| formula | space group | theory | computed bandgap [eV] |
|---|---|---|---|
| Zn2HgSeTe2 | Cm | DFT-HSE06 | 1.10 |